compound	symmetry	functional	electron-phonon resistivity at 300 K along the direction of highest conductivity [micro-ohm cm]
monoclinic Ba5YO6	C2/m, no. 12	r2SCAN	39.51